Simulation summary

compound, space group, system, theory, remark, result
SrZnGa2(001) surface, Cmcm, 10.1 Å thick, PBEsol, -, vacuum work function 4.0 eV
CaPt2GaSn(100) surface, P4/nmm, 8.5 Å thick, r²SCAN, -, D(E) averaged from about 0.2 eV below to about 0.2 eV above EF 0.514 states/eV per atom
Cs2PuO2Cl4, C2/m, "point defect N_O, with 12.5% nitrogen", LDA+U, -, total spin moment ms of the cell 7 μB; maximum local spin moment 2.336 μB
ordered MoSe0.5Te1.5, Cm, "2D slab, 3-layer slab", v2-sregTM, doubtful, hole effective mass mh* harmonically averaged over directions 0.712 m₀
BaSrPBr, R3m, -, HSE12s, -, calculated widest band gap in the vicinity of the Fermi level 1.922 eV; calculated occupied-unoccupied gap 1.922 eV
ordered Hf2Sn0.5Ge0.5(101) surface, P4/mcc, 4.2 Å thick, SevenNet-0 (machine-learned potential), -, surface energy γ 1.5 J/m2
MgY2S3(110) surface, I4/mmm, 10.7 Å thick, HSE06, -, D(E) averaged from about 0.2 eV below to about 0.2 eV above EF 0.291 states/eV per atom
Hg5ZnSeTe5, P1, "point defect Zn_i[0], 36-site supercell", vdW-DF3-opt1, -, calculated occupied-unoccupied gap 0.000 eV
MgZrPd2(110) surface, Fm-3m, 6.9 Å thick, HSE06, -, vacuum work function 4.0 eV
GeSi5, P2/c, "(001) surface, 12.3 Å film, hydrogen-capped", HSE06, -, calculated bandgap 1.8 eV
Sr4RuFe3O12, P4/mmm, "point defect V_Sr[0], 40-site supercell", PBEsol, doubtful, D(E) averaged from about 0.4 eV below to about 0.4 eV above EF 0.325 states/eV per atom; spin polarization near the Fermi level 9.93 %; total spin moment ms of the cell 17.73 μB; maximum local spin moment 3.006 μB
ScCoPdAl(110) surface, F-43m, 8.7 Å thick, mBEEF, -, D(E) averaged from about 0.2 eV below to about 0.2 eV above EF 0.413 states/eV per atom; spin polarization near the Fermi level 19.09 %; maximum local spin moment 1.424 μB
WIr8(001) surface, I4/mmm, 3.8 Å thick, vdW-DF3-opt1, -, calculated bandgap 0.0 eV
SrAu2Sn2(100) surface, P4/nmm, 7.0 Å thick, rMS-RPBEl, doubtful, D(E) averaged from about 0.2 eV below to about 0.2 eV above EF 0.503 states/eV per atom
Ca2BiS, R-3m, "point defect P_S, 1 of 7 replaced", LDA, doubtful: it includes the strain energy of another functional's geometry, substitution energy 2.0 eV
Be3ZnSeTe3, Pmm2, -, HSE06, -, formation energy -0.6 eV/atom
Ta4Ti3C7, R3m, "Hf substituting for Ti (site 2 of 3), 16.7% Hf", r2SCAN+SOC, -, D(E) averaged from about 0.4 eV below to about 0.4 eV above EF 0.273 states/eV per atom
SrZr2Pt2, I4/mmm, "neutral O interstitial, 25-atom cell, from the pure elements", r2SCAN+rVV10, -, E_f -3.5 eV
PrCu2Sn2, P4/nmm, -, PBEsol, -, net magnetic moment μ 0.4 μB/atom
Sr3SSe2, Immm, -, HSE06, -, calculated bandgap 3.2 eV
At2Br, C2, -, LDA, without LO-TO splitting, highest Γ-point phonon frequency 156 cm⁻¹
RhGa4Al, I4/mcm, -, LDA, -, D(E) averaged from about 0.4 eV below to about 0.4 eV above EF 0.351 states/eV per atom
HfNb4MoN6, R3, "point defect Bi_Hf, 1 of 4 replaced", r²SCAN, -, D(E) averaged from about 0.4 eV below to about 0.4 eV above EF 0.203 states/eV per atom
Bi3AsS3(010) surface, P21/m, 8.2 Å thick, r²SCAN, -, surface energy γ 0.3 J/m2